DFT results

Calculations on Ir6NiGa5(001) surface in Immm, No. 71 (19.1 Å thick film) with HSE06 yield a computed energy band gap of 0.00 eV.